DFT results

| Formula | Case | Method | Remark | Result |
|---|---|---|---|---|
| a free-standing (011) film of 8 cation layers cut from monoclinic (P21/c) ZrO2 | 2×1 cell, bare | r2SCAN on r2SCAN+rVV10 geometries | not checked against measurements | surface formation energy (mean of both faces) 1.59 J m-2; ΔE_tot w.r.t. the bulk P21/c phase 470.2 meV per cation; magnitude of the vacuum-level step across the film 0.00 eV |
| slab model of the orthorhombic Pca21 Hf0.5Zr0.5O2 (011) surface (free-standing, 8 cation layers) | polarized along c, alternating planes of hafnium and zirconium, ion pairs added at 1 per 37 Å², Cl⁻ on the positive face and H⁺ on the negative face | r2SCAN on r2SCAN+rVV10 geometries | not checked against measurements | surface formation energy (mean of both faces, relative to the crystal and free HCl at 0 K) 1.09 J m-2; total energy referenced to the bulk monoclinic (P21/c) crystal and isolated HCl molecules at T = 0 K 374.0 meV per cation; ΔE_bulk of the parent phase relative to the m-phase (P21/c) 54.6 meV per cation |
| a free-standing (011) film of 12 cation layers cut from polar orthorhombic (Pca21) HfO2 | polar axis c, with 1 × (F⁻ added on the positive face and O replaced by F on the negative face) per 37 Å² cell | LDA on r2SCAN+rVV10 geometries | not checked against measurements | surface formation energy (mean of both faces, relative to the crystal and free HF and H2O at 0 K) 1.14 J m-2; E_form referenced to monoclinic P21/c bulk and free molecular HF and H2O at 0 K 269.5 meV per cation; ΔE_bulk of the parent phase relative to the m-phase (P21/c) 48.6 meV per cation; ΔE per added surface charge pair vs. the bare slab (HF consumed, H2O released, ΔE < 0 is favorable) -5.114 eV; E_vac at the face with positive polarisation charge referenced to E_vac at the face with negative polarisation charge 2.04 eV |